| formula | symmetry | theory | result |
|---|---|---|---|
| Cs₃ScSb₂ | Ibam | r2SCAN+rVV10 | EFG tensor eigenvalue Vzz for Sc -2.01 ×10²¹ V/m²; EFG asymmetry parameter η at the Sc site 0.46; Sc NQCC (absolute value) 10.7 MHz; highest-frequency Sc NQR line 2.24 MHz; EFG tensor eigenvalue Vzz for Sb 5.91 ×10²¹ V/m²; EFG asymmetry parameter η at the Sb site 0.40 |
| Ba₆In₂O | Fm3̄m | DFT (r2SCAN) | EFG tensor eigenvalue Vzz for Ba 0.10 ×10²¹ V/m²; EFG asymmetry parameter η at the Ba site 0.00; Ba NQCC (absolute value) 0.594 MHz; highest-frequency Ba NQR line 0.297 MHz; EFG tensor eigenvalue Vzz for In 0.00 ×10²¹ V/m²; EFG tensor eigenvalue Vzz for O 0.00 ×10²¹ V/m² |
| YCuOTe | P4/nmm | DFT (r2SCAN) | EFG tensor eigenvalue Vzz for O 0.44 ×10²¹ V/m²; EFG asymmetry parameter η at the O site 0.00; O NQCC (absolute value) 0.274 MHz; highest-frequency O NQR line 0.082 MHz; EFG tensor eigenvalue Vzz for Te 11.0 ×10²¹ V/m²; EFG asymmetry parameter η at the Te site 0.00 |
| (NH4)2SrFe(CN)6·2H2O | C2/c | r2SCAN+rVV10 | EFG tensor eigenvalue Vzz for Sr 3.05 ×10²¹ V/m²; EFG asymmetry parameter η at the Sr site 0.88; Sr NQCC (absolute value) 22.5 MHz; highest-frequency Sr NQR line 3.50 MHz; EFG tensor eigenvalue Vzz for Fe -0.55 ×10²¹ V/m²; EFG asymmetry parameter η at the Fe site 0.70 |
| KLi₂Cu₃As₂ | R3̄m | DFT (r2SCAN) | EFG tensor eigenvalue Vzz for K -0.41 ×10²¹ V/m²; EFG asymmetry parameter η at the K site 0.00; K NQCC (absolute value) 0.603 MHz; highest-frequency K NQR line 0.301 MHz; EFG tensor eigenvalue Vzz for Li 0.181 ×10²¹ V/m²; EFG asymmetry parameter η at the Li site 0.00 |
| BaMgSnTe₃ | P2₁/m | r2SCAN+rVV10 | EFG tensor eigenvalue Vzz for Ba 3.09 ×10²¹ V/m²; EFG asymmetry parameter η at the Ba site 0.38; Ba NQCC (absolute value) 17.6 MHz; highest-frequency Ba NQR line 9.03 MHz; EFG tensor eigenvalue Vzz for Mg -0.69 ×10²¹ V/m²; EFG asymmetry parameter η at the Mg site 0.74 |
| C₆H₁₈SSi₂ | C2/c | r2SCAN+rVV10 | EFG tensor eigenvalue Vzz for Si 5.51 ×10²¹ V/m²; EFG asymmetry parameter η at the Si site 0.10; EFG tensor eigenvalue Vzz for S -12.1 ×10²¹ V/m²; EFG asymmetry parameter η at the S site 0.69; S NQCC (absolute value) 20.3 MHz; highest-frequency S NQR line 10.9 MHz |
| ReCl6 | R-3 | r2SCAN+rVV10 | EFG tensor eigenvalue Vzz for Re -2.40 ×10²¹ V/m²; EFG asymmetry parameter η at the Re site 0.00; Re NQCC (absolute value) 112 MHz; highest-frequency Re NQR line 33.7 MHz; EFG tensor eigenvalue Vzz for Cl 12.1 ×10²¹ V/m²; EFG asymmetry parameter η at the Cl site 0.12 |
| LuBi₂O₄Br | P4/mmm | DFT (r2SCAN) | EFG tensor eigenvalue Vzz for Lu -2.62 ×10²¹ V/m²; EFG asymmetry parameter η at the Lu site 0.00; Lu NQCC (absolute value) 221 MHz; highest-frequency Lu NQR line 47.3 MHz; EFG tensor eigenvalue Vzz for Bi -24.9 ×10²¹ V/m²; EFG asymmetry parameter η at the Bi site 0.00 |
| C₅H₃Cl₂HgI₂N | C2/c | r2SCAN+rVV10 | EFG tensor eigenvalue Vzz for N -7.40 ×10²¹ V/m²; EFG asymmetry parameter η at the N site 0.26; N NQCC (absolute value) 3.66 MHz; highest-frequency N NQR line 2.98 MHz |
| Pd5GeSi | P4/mmm | DFT (r2SCAN) | EFG tensor eigenvalue Vzz for Ge -0.43 ×10²¹ V/m²; EFG asymmetry parameter η at the Ge site 0.00; Ge NQCC (absolute value) 2.06 MHz; highest-frequency Ge NQR line 0.343 MHz; EFG tensor eigenvalue Vzz for Si -0.33 ×10²¹ V/m²; EFG asymmetry parameter η at the Si site 0.00 |
| VSiTe₃ | P1̄ | r2SCAN+rVV10 | EFG tensor eigenvalue Vzz for V -3.95 ×10²¹ V/m²; EFG asymmetry parameter η at the V site 0.41; V NQCC (absolute value) 4.97 MHz; highest-frequency V NQR line 1.05 MHz; EFG tensor eigenvalue Vzz for Si -2.95 ×10²¹ V/m²; EFG asymmetry parameter η at the Si site 0.33 |
| RbAgIrF6 | C2 | DFT (r2SCAN) | EFG tensor eigenvalue Vzz for Rb -1.63 ×10²¹ V/m²; EFG asymmetry parameter η at the Rb site 0.15; Rb NQCC (absolute value) 5.27 MHz; highest-frequency Rb NQR line 2.65 MHz; EFG tensor eigenvalue Vzz for Ag 6.28 ×10²¹ V/m²; EFG asymmetry parameter η at the Ag site 0.38 |
| γ-Zn3(PO4)2 | P21/c | DFT (r2SCAN) | EFG tensor eigenvalue Vzz for P -0.88 ×10²¹ V/m²; EFG asymmetry parameter η at the P site 0.54 |
| Sc6PdC4 | Cmcm | DFT (r2SCAN) | EFG tensor eigenvalue Vzz for Pd 5.65 ×10²¹ V/m²; EFG asymmetry parameter η at the Pd site 0.21; Pd NQCC (absolute value) 90.2 MHz; highest-frequency Pd NQR line 26.8 MHz |
| La₂Fe₃ | P3̄m1 | r2SCAN+rVV10 | EFG tensor eigenvalue Vzz for La 6.81 ×10²¹ V/m²; EFG asymmetry parameter η at the La site 0.00; La NQCC (absolute value) 33.9 MHz; highest-frequency La NQR line 7.27 MHz |
| Ge₂Te₂S | Cmc2₁ | r2SCAN+rVV10 | EFG tensor eigenvalue Vzz for S -5.13 ×10²¹ V/m²; EFG asymmetry parameter η at the S site 0.55; S NQCC (absolute value) 8.61 MHz; highest-frequency S NQR line 4.51 MHz |
| Ti₂V₃Ru | P6₃/mmc | DFT (r2SCAN) | EFG tensor eigenvalue Vzz for Ti -1.13 ×10²¹ V/m²; EFG asymmetry parameter η at the Ti site 0.00; Ti NQCC (absolute value) 6.76 MHz; highest-frequency Ti NQR line 1.45 MHz; EFG tensor eigenvalue Vzz for V 1.11 ×10²¹ V/m²; EFG asymmetry parameter η at the V site 0.69 |
| La₅Mg₄Zn₄ | I4/m | DFT (r2SCAN) | EFG tensor eigenvalue Vzz for Mg 0.48 ×10²¹ V/m²; EFG asymmetry parameter η at the Mg site 0.46; Mg NQCC (absolute value) 2.31 MHz; highest-frequency Mg NQR line 0.667 MHz; EFG tensor eigenvalue Vzz for Zn 3.00 ×10²¹ V/m²; EFG asymmetry parameter η at the Zn site 0.70 |
| CoNb₄Te₄ | Pbam | r2SCAN+rVV10 | EFG tensor eigenvalue Vzz for Co -1.53 ×10²¹ V/m²; EFG asymmetry parameter η at the Co site 0.09; Co NQCC (absolute value) 15.5 MHz; highest-frequency Co NQR line 3.33 MHz |
| KAgHgBr₄ | P2₁/m | r2SCAN+rVV10 | EFG tensor eigenvalue Vzz for K -0.69 ×10²¹ V/m²; EFG asymmetry parameter η at the K site 0.01; K NQCC (absolute value) 1.01 MHz; highest-frequency K NQR line 0.505 MHz; EFG tensor eigenvalue Vzz for Ag -3.70 ×10²¹ V/m²; EFG asymmetry parameter η at the Ag site 0.63 |
| AgMo₂O₂(PO₄)(P₂O₇) | P2₁/c | r2SCAN+U | EFG tensor eigenvalue Vzz for Ag 5.99 ×10²¹ V/m²; EFG asymmetry parameter η at the Ag site 0.98 |
| Tl₂InPaTe₄ | P2/m | r2SCAN+rVV10 | EFG tensor eigenvalue Vzz for In 4.64 ×10²¹ V/m²; EFG asymmetry parameter η at the In site 0.07; In NQCC (absolute value) 86.7 MHz; highest-frequency In NQR line 14.4 MHz |
| La2Zn15Al2 | R-3m | DFT (r2SCAN) | EFG tensor eigenvalue Vzz for Al -1.93 ×10²¹ V/m²; EFG asymmetry parameter η at the Al site 0.00; Al NQCC (absolute value) 6.84 MHz; highest-frequency Al NQR line 2.05 MHz |